First-principles data

- Lu7 O12 Y1 in I2₁2₁2₁: r2SCAN ε_s 12.7
- Ca1 F6 Sr2 in Immm: r2SCAN ε_s 7.0
- lithium cobalt phosphate (LiCoPO₄) in Pnma: r2SCAN+U and HSE06 ε_s 8.0
- ferrous pyrophosphate (Fe₂P₂O₇) in P1̄: PBEsol+U ε_s 10.9